First-principles data

crystal  symmetry  case  functional  mean atomic volume [Å³/atom]
PdAu4  C2/m, #12  -  MACE-MPA-0 (machine-learned potential)  17.4
Hf3ZrS3Se5  P3m1, #156  -  vdW-DF-C09  23.5
ZrTiV2N4  P2/m, #10  -2.4% (001) biaxial strain  MACE-MPA-0 (machine-learned potential)  9.5
alpha-diniobium carbide  Pnma, #62  +0.75% (001) biaxial strain  PET-OMAD-S (machine-learned potential)  13.9